Task: estimate the transition-state theory on optB88-vdW//r²SCAN+rVV10 result for the reaction Hf(NMe2)4 → C8H23HfN4* + H* (by C-H scission; Hf(NMe2)4 = tetrakis(dimethylamido)hafnium) at a full inhibitor layer of benzaldehyde (bound by benzaldehyde → C7H5O* + ½ H2; 2.5 per nm²), less one molecule per cell, on pristine Ru(0001) (in-plane cell area 1.57 nm², pressure of the gas 10 Pa) (remark: not checked against measurements; assumes that the H is carried off; with estimated vibrations).
Answer: base-10 logarithm of the per-site net rate in s⁻¹ at 150 °C, assuming no competing reactions -3.5, base-10 logarithm of the per-site net rate in s⁻¹ at 250 °C, assuming no competing reactions -4.1 and base-10 logarithm of the per-site net rate in s⁻¹ at 350 °C, assuming no competing reactions -4.5

Q: What does transition-state theory on HSE06-D3(BJ)//r²SCAN+rVV10 give for the reaction C3H9OSi* + H* → C3H10OSi at a full inhibitor layer of (dimethylamino)trimethylsilane (bound by SiMe3(NMe2) + H* → SiC3H9* + C2H7N; 2.8 per nm²) on OH-terminated amorphous SiO2 (4.1 OH nm⁻²) (1.45 nm² of surface per supercell) (remark: r2SCAN+rVV10 missed its lab check on layers' densities and losses; a lower path may exist; an unconfirmed saddle; one patch of a glass that a learned potential made; the loss may only thin the layer; the slab has a lower form; with estimated vibrations)?
A: The base-10 logarithm of the per-site net rate in s⁻¹ at 150 °C, assuming no competing reactions is -7.2, the base-10 logarithm of the per-site net rate in s⁻¹ at 250 °C, assuming no competing reactions is -2.5, the base-10 logarithm of the per-site net rate in s⁻¹ at 350 °C, assuming no competing reactions is 0.2 and the base-10 logarithm of the per-site net rate in s⁻¹ at 450 °C, assuming no competing reactions is 2.1.

Task: estimate the transition-state theory on ωB97M-V//r²SCAN+rVV10 result for the reaction [C4H9S]* + HfCp(NMe2)3 → NMe2* + [C4H9S]Hf(C5H5)(NMe2)2 (HfCp(NMe2)3 = (cyclopentadienyl)tris(dimethylamido)hafnium) at a full inhibitor layer of butanethiol (bound by BuSH + OH* → C4H9S* + H2O; 3.3 per nm²) on amorphous HfO2 with 6.7 OH per nm² (1.19 nm² cell, gas at 10 Pa) (remark: not checked against measurements; from a constrained structure, not a true saddle; one patch of a glass that a learned potential made; with estimated vibrations).
Answer: base-10 logarithm of the per-site net rate in s⁻¹ at 150 °C, assuming no competing reactions -6.9, base-10 logarithm of the per-site net rate in s⁻¹ at 250 °C, assuming no competing reactions -6.3 and base-10 logarithm of the per-site net rate in s⁻¹ at 350 °C, assuming no competing reactions -5.8

Task: estimate the transition-state theory on optB88-vdW//r²SCAN+rVV10 result for the reaction Ru(tmm)(CO)3 → Ru(tmm)(CO)2* + CO (Ru(tmm)(CO)3 = tricarbonyl(trimethylenemethane)ruthenium) at a full inhibitor layer of benzoic acid (bound by PhCOOH + NH2* → C7H5O2* + NH3; 4.3 per nm²), less one molecule per cell, on amorphous Si3N4 surface with 4.3 NH2 nm⁻² and 4.3 NH nm⁻² (in-plane cell area 1.16 nm², pressure of the gas 10 Pa) (remark: not checked against measurements; a higher saddle may lie on the way; from a constrained structure, not a true saddle; its edge-sharing tetrahedra may be unusually reactive; one patch of a glass that a learned potential made; the slab has a lower form; with estimated vibrations).
Answer: base-10 logarithm of the per-site net rate in s⁻¹ at 150 °C, assuming no competing reactions -28.5, base-10 logarithm of the per-site net rate in s⁻¹ at 250 °C, assuming no competing reactions -23.1 and base-10 logarithm of the per-site net rate in s⁻¹ at 350 °C, assuming no competing reactions -19.4

Q: What does transition-state theory on rev-vdW-DF2//r²SCAN+rVV10 give for the reaction Hf(NMe2)4 → C8H23HfN4* + H* (by C-H scission; Hf(NMe2)4 = tetrakis(dimethylamido)hafnium) at a full inhibitor layer of butanethiol (bound by BuSH → C4H9S* + ½ H2; 6.1 per nm²) on pristine Cu(111) (in-plane cell area 1.48 nm², pressure of the gas 10 Pa) (remark: not checked against measurements; a surface atom is drawn up, over an unknown barrier; from a constrained structure, not a true saddle; the final products' energy is unknown; with estimated vibrations)?
A: The base-10 logarithm of the per-site net rate in s⁻¹ at 150 °C, assuming no competing reactions is -47.8, the base-10 logarithm of the per-site net rate in s⁻¹ at 250 °C, assuming no competing reactions is -39.7 and the base-10 logarithm of the per-site net rate in s⁻¹ at 350 °C, assuming no competing reactions is -34.2.

Task: estimate the transition-state theory on rev-vdW-DF2//r²SCAN+rVV10 result for the reaction WOCl4 → WOCl3* + Cl* at a full inhibitor layer of butanethiol (bound by BuSH → C4H9* + S* + ½ H2; 2.7 per nm²) on pristine W(110) (in-plane cell area 1.48 nm², pressure of the gas 10 Pa) (remark: not checked against measurements; an unconfirmed saddle; each molecule is taken to wait as the bound ion; the adsorbed precursor is ionized, so this holds only at about one per cell; the inhibitors move aside, over an unknown barrier; the product can fall back, so it assumes a further step that takes 1 s; the top may be a constrained point on the way into the layer; with estimated vibrations).
Answer: base-10 logarithm of the per-site net rate in s⁻¹ at 250 °C, assuming no competing reactions 4.0, base-10 logarithm of the per-site net rate in s⁻¹ at 400 °C, assuming no competing reactions 1.2 and base-10 logarithm of the per-site net rate in s⁻¹ at 550 °C, assuming no competing reactions -1.5

Task: estimate the transition-state theory on rev-vdW-DF2//r²SCAN+rVV10 result for the reaction [C11H19O2]* + Mo(CO)6 → [C11H19O2]Mo(CO)5* + CO at a full inhibitor layer of 2,2,6,6-tetramethyl-3,5-heptanedione (enol) (bound by Hthd + OH* → C11H19O2* + H2O; 1.8 per nm²) on OH-terminated amorphous Al2O3 (7.2 OH nm⁻²) (in-plane cell area 1.11 nm², pressure of the gas 10 Pa) (remark: not checked against measurements; one patch of a glass that a learned potential made; the slab has a lower form; with estimated vibrations).
Answer: base-10 logarithm of the per-site net rate in s⁻¹ at 150 °C, assuming no competing reactions -20.8, base-10 logarithm of the per-site net rate in s⁻¹ at 250 °C, assuming no competing reactions -16.9 and base-10 logarithm of the per-site net rate in s⁻¹ at 350 °C, assuming no competing reactions -14.2

Q: What does transition-state theory on rev-vdW-DF2//r²SCAN+rVV10 give for the reaction CH3S* → CH3* + S* at a full inhibitor layer of methanethiol (bound by MeSH → CH3S* + ½ H2; 7.8 per nm²) on pristine Mo(110) (1.54 nm² of surface per supercell) (remark: r2SCAN+rVV10 missed its lab check on layers' densities and losses; the product can fall back, so it assumes a further step that takes 1 s; the products may lie far above their lowest places)?
A: The base-10 logarithm of the per-site net rate in s⁻¹ at 150 °C, assuming no competing reactions is 2.4, the base-10 logarithm of the per-site net rate in s⁻¹ at 250 °C, assuming no competing reactions is 1.9, the base-10 logarithm of the per-site net rate in s⁻¹ at 350 °C, assuming no competing reactions is 1.6 and the base-10 logarithm of the per-site net rate in s⁻¹ at 450 °C, assuming no competing reactions is 1.4.